We ran r2SCAN on 4H-SiC with aluminum doping of 10^17.7 cm⁻³ for a growth temperature of 1300 °C and an anion share of 0.8 (remark: an upper limit) and found that its log10 of the compensating charge density in e/cm³ is 12.
We ran DFT-r2SCAN on WIr2 (Cmcm) and found that its theoretical density is 21.53 g/cm3, its decomposition energy ΔEd (compound minus competing phases) is 23 meV per atom, its energy of cohesion is 7.75 eV per atom and its electronic DOS g(EF) is 0.59 per eV per atom.
When Na3YBr6 (sodium yttrium bromide) (P-31c) is calculated with r2SCAN+rVV10, the enthalpy of formation is -1.93 eV per atom.
When V6Au6Al2C3 (P-3m1) is calculated with DFT-r2SCAN, the atomic volume is 13.7 Å3/atom.
When TbScBr2Cl4 (P4_2nm) is calculated with r2SCAN+rVV10 (remark: 4f moments left out), the magnetization M is 0.00 μB per atom.
We ran DFT-HSE06 on Cs2SnO2 (Pnma) and found that its calculated minimum vertical gap between the valence and conduction bands is 2.50 eV.
We ran DFT-PBE on BaRuGe (P4/nmm) and found that its magnetization M is 0.00 μB per atom.
We ran r2SCAN+U on Mn2FeTaO6 (R3) and found that its atomic volume is 11.2 Å3/atom.